DFT results

According to SevenNet-0 (machine-learned potential), tetragonal Ga2PbTe4 (space group I-4m2, #119) has a lowest ω_opt(Γ) (< 0 if imaginary) of -97.81 1/cm.
According to MACE-MPA-0+D3(BJ) (machine-learned potential), tetragonal ordered Zr0.5Hf0.5O2 (space group I-4m2, #119) has a lowest ω_opt(Γ) (< 0 if imaginary) of 109.1 1/cm.
According to r²SCAN, trigonal ordered Si0.5Ge0.25Sn0.25 (space group P3m1, #156) has a lowest ω_opt(Γ) (< 0 if imaginary) of 60.87 1/cm.
According to WC, AlH3 (space group R-3c) (at 1.5 GPa) has a lowest ω_opt(Γ) (< 0 if imaginary) of 275.2 1/cm.
At the SevenNet-0 (machine-learned potential) level, rhombohedral MnVPb3O8 (space group R3m, #160) shows a lowest ω_opt(Γ) (< 0 if imaginary) of -123.3 1/cm.
At the r²SCAN level, RuB2 (space group Pmmn) (+0.8% biaxial strain in the (001) plane) shows a lowest ω_opt(Γ) (< 0 if imaginary) of 135.2 1/cm.
According to SevenNet-0 (machine-learned potential), triclinic ordered Si0.5Ge0.5 (space group P1, #1) (remark: doubtful) has a lowest ω_opt(Γ) (< 0 if imaginary) of 93.40 1/cm.
According to PET-OMAD-S (machine-learned potential), Au3Cd (space group Pm-3m) (at 12 GPa) has a lowest ω_opt(Γ) (< 0 if imaginary) of 93.94 1/cm.
At the PBE+D3(BJ) level, TaMoS4 (space group P-6m2) (+1% biaxial strain in the (0001) plane) shows a lowest ω_opt(Γ) (< 0 if imaginary) of 26.36 1/cm.
At the PBE level, trigonal ordered Cd0.5Zn0.5S0.5Se0.5 (space group P3m1, #156) shows a lowest ω_opt(Γ) (< 0 if imaginary) of 46.91 1/cm.
At the SevenNet-0 (machine-learned potential) level, orthorhombic ordered Hf0.75Zr0.25N (space group Cmmm, #65) shows a lowest ω_opt(Γ) (< 0 if imaginary) of -43.77 1/cm.
At the CHGNet 0.3.0 (machine-learned potential) level, wurtzite HgS (space group P63mc) shows a lowest ω_opt(Γ) (< 0 if imaginary) of 40.82 1/cm.